DFT results

Calculations on TaNbN [#157] with DFT (r2SCAN) yield a ΔEf of -1.07 eV atom⁻¹.